Computed values

ZrTi2C3 [P-3m1, no. 164] by r2SCAN => mean Bader charge (Zr) 1.95 e, mean Bader charge (Ti) 1.80 e, mean Bader charge (C) -1.85 e
SrAu3Ga3 [Pmmn, no. 59] by r2SCAN => mean Bader charge (Sr) 1.45 e, mean Bader charge (Au) -0.91 e, mean Bader charge (Ga) 0.43 e
Cu2Mn(PO4)2 [P1, no. 1] by r2SCAN+U => mean Bader charge (Cu) 1.30 e, mean Bader charge (Mn) 1.61 e, mean Bader charge (P) 3.87 e, mean Bader charge (O) -1.49 e
SrZnC [C2/m] by r2SCAN => mean Bader charge (Sr) 1.47 e, mean Bader charge (Zn) -0.61 e, mean Bader charge (C) -0.86 e
BaCu3Ga [Imma, no. 74] by r2SCAN => mean Bader charge (Ba) 1.23 e, mean Bader charge (Cu) -0.34 e, mean Bader charge (Ga) -0.23 e
CaLaPd2P2 [P-3m1] by r2SCAN => mean Bader charge (Ca) 1.45 e, mean Bader charge (La) 1.68 e, mean Bader charge (Pd) -0.58 e, mean Bader charge (P) -0.99 e
C8H16N2O12Se2V2 [P-1, no. 2] by r2SCAN+rVV10 => mean Bader charge (N) -1.09 e, mean Bader charge (H) 0.15 e, mean Bader charge (V) 2.12 e, mean Bader charge (C) 0.62 e, mean Bader charge (O) -1.13 e, mean Bader charge (Se) 2.08 e
Sr2IrAgC [P4/mmm, no. 123] by r2SCAN => mean Bader charge (Sr) 1.40 e, mean Bader charge (Ir) -0.67 e, mean Bader charge (Ag) -0.91 e, mean Bader charge (C) -1.22 e
C28H22N4 [P-1] by r2SCAN+rVV10 => mean Bader charge (C) 0.08 e, mean Bader charge (H) 0.05 e, mean Bader charge (N) -0.81 e
Rb2Ag3PaBr12 [R-3m, no. 166] by r2SCAN+rVV10 => mean Bader charge (Rb) 0.91 e, mean Bader charge (Ag) 0.62 e, mean Bader charge (Pa) 2.43 e, mean Bader charge (Br) -0.51 e
CsScF4 [Cmcm, no. 63] by r2SCAN => mean Bader charge (Cs) 0.93 e, mean Bader charge (Sc) 2.26 e, mean Bader charge (F) -0.80 e
Ca2Ta2O7 [Fd-3m, no. 227] by r2SCAN => mean Bader charge (Ca) 1.61 e, mean Bader charge (Ta) 3.07 e, mean Bader charge (O) -1.34 e